Simulation summary

Formula	Space group	System	Functional	Remark	Result
one Hf atom on free-standing monolayer 1H-MoS2 with a 21.8° tilt boundary of pentagons and heptagons, with Mo-Mo bonds	-	where it lands	r²SCAN+rVV10	-	Hf Bader charge 1.57 e; Hirshfeld moment on Hf 0.41 μ_B; total spin magnetic moment 2 μ_B; shortest Hf–S interatomic distance 2.40 angstrom; shortest Hf–Mo interatomic distance 2.67 angstrom
amorphous HfO2 with 6.7 F per nm²	-	ligand transfer F* + NbCl5 → Cl* + NbFCl4, which hands Cl to a top Hf atom (originally bonded to 5 F and 1 O), 1.19 nm² cell	transition-state theory on RPBE//r²SCAN+rVV10	r2SCAN+rVV10 missed its lab check on barriers; a higher saddle may lie on the way; a lower path may exist; one patch of a glass that a learned potential made; the barrier may be largely the molecule's release from another site; the products lie above the transition state; the surface is metastable, as it has a lower form	log10 of the rate per empty site in s⁻¹ for gas-phase reactant at 1 Torr crossing the barrier at 150 °C -15.7; log10 of the rate per empty site in s⁻¹ for gas-phase reactant at 1 Torr crossing the barrier at 250 °C -12.9; log10 of the rate per empty site in s⁻¹ for gas-phase reactant at 1 Torr crossing the barrier at 350 °C -10.9
diamond (C)	-	As_C center, defect charge +1, carrier-phonon scattering not included	HSE06 (partly with r²SCAN force constants) + T-matrix and Boltzmann transport	the same calculation in r2SCAN missed its lab check on dopants that give free carriers; from a small supercell, whose images affect the defect strongly	defect density threshold for 10% suppression of κ_ph at room temperature 1.3e+18 per cm³; defect density threshold for 50% suppression of κ_ph at room temperature 2.1e+19 per cm³
SiCl2CH2CHCH2* → CH2CHCH2* + SiCl2* reaction on nickel-terminated δ-Ni2Si(100) (axes b < a < c)	-	-	harmonic transition-state theory on rev-vdW-DF2	this method missed its lab check on barriers	log10 of the forward rate constant in s⁻¹ at 200 °C 2.8; log10 of the forward rate constant in s⁻¹ at 300 °C 4.5; log10 of the forward rate constant in s⁻¹ at 400 °C 5.7; log10 of the reverse rate constant in s⁻¹ at 300 °C, per site at unit coverages 6.0
SiH2N(CH3)2 adsorbed on Si-terminated tetragonal MoSi2(112)	-	-	rev-vdW-DF2	-	Bader net charge Q_ads -0.34 e; ΔΦ_ads at an area of 1.24 nm² per adsorbate -0.70 eV; largest harmonic frequency of the adsorbed species 3032 1/cm
gaseous CFBr3	-	name: tribromofluoromethane	ωB97M-V//ωB97X-D3(BJ)	-	vertical ionization potential 10.57 eV
alpha-quartz GeO2	-	V_O-H_i pair, charge 0, spin 1/2, about C1 symmetry, nucleus: O with 2 Ge at 1.73 to 1.78 Å, 3.97 Å from the atom with the most spin	r²SCAN on HSE06 geometries	this charge is never the stable one	e²qQ/h for ¹⁷O -6.66 MHz; net unpaired spin inside the atomic Voronoi polyhedron 0.063 electrons
breaking of the Si-N bond of the SiN_x model cluster Si(NH2)F2-NHSiH3 by the HF/H3O⁺ pair in water	-	associative mechanism, 3 additional explicit waters, preformed etchant complex at 1 mol/L	r²SCAN-D4/SMD//B3LYP-D4	this method missed its lab check	ΔG_RC relative to isolated reactants (T = 25 °C) 14.4 kJ/mol; Gibbs energy of activation for TS1 measured from the separated reactants (Si-O formation and H transfer, 25 °C) 24.3 kJ/mol; G_rel of the 1st intermediate (adduct, T = 25 °C, referenced to separated reactants) -23.1 kJ/mol; TS2 free energy vs. free reactants (3 H transfers, 25 °C) -23.6 kJ/mol; relative Gibbs energy of the adduct INT2 (25 °C, separated reactants as zero) -26.8 kJ/mol; Gibbs energy ΔG of transition state 3 (hydrogen transfer step) with respect to infinitely separated reactants at 25 °C -28.0 kJ/mol
Si₂O≡Si• defect at the SiO2/Si0.75Ge0.25(001) interface, Si0.75Ge0.25 pseudomorphic to Si	-	0.7 Å into the Si0.75Ge0.25 from interface 2, total charge 0, reaction: Si-H → bare Si + H on a nearby anion	DFT (r2SCAN)	one path at one site in one model; the same calculation in HSE06 missed its lab check	forward activation energy 3.21 eV; activation energy of the reverse reaction 0.58 eV; ΔE_rxn 2.63 eV
amorphous Al2O3 with 7.2 OH per nm²	-	MoO2Cl2 adsorbed on a full inhibitor layer of ethanol (bound by EtOH + OH* → C2H5O* + H2O; 5.4 per nm²), less one molecule per cell,, 1.11 nm² cell, gas at 10 Pa	transition-state theory on r²SCAN+rVV10	not checked against measurements; one patch of a glass that a learned potential made; the slab has a lower form; with estimated vibrations	log10 of the equilibrium fractional coverage by the intact molecule at 400 °C, ignoring reactions -7.2
clean Cu(111) surface	-	surface Cu atom (bonded to 9 Cu, and to Br of the adsorbate; level with the adsorbate-free surface's top heavy atom; one of 10 alike) beside reacted SnBr4 (split into Br2Sn (on Cu) and 2 × Br (on Cu)), surface coverage 1.14 nm⁻²	r²SCAN on r²SCAN+rVV10 geometries	other products may be lower	Cu Bader charge (ground state) 0.11 e; Bader charge of Cu with the core hole (hole charge included) 0.61 e; max–min spread in initial-state Cu 2p3/2 chemical shifts among like atoms 0.10 eV
Ti2N	P4_2/mnm	H_i diffusion	PBEsol on rescaled r²SCAN geometries	not checked against measurements	3D migration energy barrier E_m without zero-point correction 0.97 eV; migration energy E_m for three-dimensional diffusion including r2SCAN ZPE 0.99 eV
reaction 1/2 [RuF5]2(g) + 5/2 HCOOH(g) → Ru(s) + 5/2 CO2(g) + 5 HF(g)	-	-	optB88-vdW//rev-vdW-DF2	this method missed its lab check, putting depositions too far uphill	ΔE_elec of reaction -3.14 eV; Gibbs free energy of reaction at 200 °C and 1 bar partial pressure of each gas -6.15 eV; Gibbs free energy of reaction at 300 °C and 1 bar partial pressure of each gas -6.74 eV; Gibbs free energy of reaction at 400 °C and 1 bar partial pressure of each gas -7.33 eV
2H-WS2	P63/mmc	interstitial Fe	DD-RSH-CAM	a lower state may be missing; this method missed its lab check on levels	0–0 transition energy for hole capture starting from charge state +1 1.15 eV
free-standing brookite TiO2 nanosheet with (100) faces and 6 cation layers	-	HF adsorbed on both surfaces at 3 per 28 Å² each, indexed to lattice parameters 9.2, 5.4 and 5.1 Å	HSE06 on r²SCAN+rVV10 geometries	not checked against measurements; some molecules are loosely bound and turn easily; sensitive to the arrangement of H; the k-mesh can miss a band edge	electron affinity measured from the bulk E_C to the mean of the two surface vacuum levels 4.99 eV
paratellurite (TeO2)	-	Cl_i center, dopant-favourable growth limit, μ_Cl − μ_Cl(elemental) = -1.2 eV	r²SCAN with HSE06 band edges	a lower state may be missing; not checked against measurements	defect formation energy of the +1 charge state for E_F at the valence band edge 2.23 eV; defect formation energy of the -1 charge state for E_F at the valence band edge 5.21 eV; formation energy (E_F = E_g/2) 3.12 eV